Computed values

Calculations on Sc4CSe2S (Cmmm) with GGA-PBEsol yield a density of states within about 0.4 eV of the Fermi level of 0.350 states/eV per atom, a shear modulus (Hill average) of 67.76 GPa, a Young's modulus (Hill average) of 167.1 GPa, a highest zone-centre vibration of the computed cell of 459.0 cm⁻¹, an energy of mixing from Sc4CSe3 and Sc4CS3 in the Cmmm structure of 62.33 meV/atom and a Poisson's ratio (Hill average) of 0.233.
With PET-OMat-S (machine-learned potential), we obtain for LaZn2Ga2 (Fmmm) a volume of 20.1 Å³ per atom.
Calculations on the (100) face of CaPb4S5 (Immm) (8.3 Å thick film) with SG4 yield an electron affinity of 2.78 eV.
With r2SCAN+D3(BJ), we obtain for carbon replacing nitrogen (C_N) (next to 2 In, 3 Sc and 1 Y) in Y3Sc2InN6 (Cm) (1 of 12 replaced) a substitution energy of 3.78 eV.
Calculations on Ba3SrIn2Ga2O10 (P1) with rMS-RPBEl (remark: doubtful: it includes the strain energy of another functional's geometry) yield an energy of mixing from Ba2InGaO5 and Sr2InGaO5 in the Ima2 structure of 2.262 meV/atom.
Calculations on the (010) face of Ca3Zn4 (Immm) (6.6 Å thick film) with MACE-MPA-0 (machine-learned potential) yield a surface energy of 0.72 J/m².
With TM, we obtain for TiCoCuAl (F-43m) a density of states within about 0.4 eV of the Fermi level of 0.752 states/eV per atom.
With PET-MAD-S 1.6 (machine-learned potential), we obtain for Hf2Pt2AlBi (I-42d) a volume of 21.1 Å³ per atom.